Calculated properties

We ran r²SCAN with HSE06 band edges on interstitial Ge in CaGe2O5 (Pbam) (remark: further charges may be stable) and found that its (+4/+2) defect level above the top of the valence band is 2.60 eV, its (+4/+2) defect level below the bottom of the conduction band is 2.28 eV, its (+2/0) defect level above the top of the valence band is 3.56 eV and its (+2/0) defect level below the bottom of the conduction band is 1.31 eV. We ran r²SCAN+rVV10 on the (103) surface plane of orthorhombic InSbSe3 (#62) (a half-occupied layer of Se termination above Se, In, Sb, Se, Sb, InSe, a half-occupied layer of Se and Se) and found that its calculated band gap at the surface is 1.02 eV.